Computed values

| Formula | System | Functional | Remark | Hf 4f7/2 binding energy (referenced to the vacuum level of the adsorbate-free surface, calibrated to one measured line) [eV] |
|---|---|---|---|---|
| pristine (001) facet of m-HfO2 | surface Hf atom (bonded to 6 O, and to F of the adsorbate; 1.0 Å below the adsorbate-free surface's top heavy atom; one of 2 alike) beside intact adsorbed MoF6, surface concentration Γ = 0.95 nm⁻² | PBEsol ΔSCF on r2SCAN+rVV10 geometries | its lab check passed, but had no case like this; the surface is metastable, as it has a lower form; partly dissociated, with a bond stretched by over 18%; its calibration, in a metal, may not carry over; at best metastable, as a reacted form is lower; a bond of the surface opens; less sure for a transition metal in a compound | 21.76 |
| bare Cu2O (111) substrate | Hf atom (bonded to 3 N and 5 C, and to O of the surface) of intact adsorbed HfCp(NMe2)3, surface concentration Γ = 0.81 nm⁻² | r2SCAN ΔSCF on r2SCAN+rVV10 geometries | its lab check passed, but had no case like this; another termination may be more stable; the surface is metastable, as it has a lower form; partly dissociated, with a bond stretched by over 18%; its calibration, in a metal, may not carry over; less sure, as electrons probably drifted into a level that the hole pulls down; less sure for a transition metal in a compound | 21.28 |
| (0001) face of beta-Si3N4 with surface densities of 6.0 nm⁻² F and 6.0 nm⁻² NH | Hf atom (bonded to 4 F, and to F of the surface) of intact adsorbed HfF4, surface concentration Γ = 0.67 nm⁻² | r2SCAN ΔSCF on r2SCAN+rVV10 geometries | its lab check passed, but had no case like this; its calibration, in a metal, may not carry over; less sure for a transition metal in a compound | 23.79 |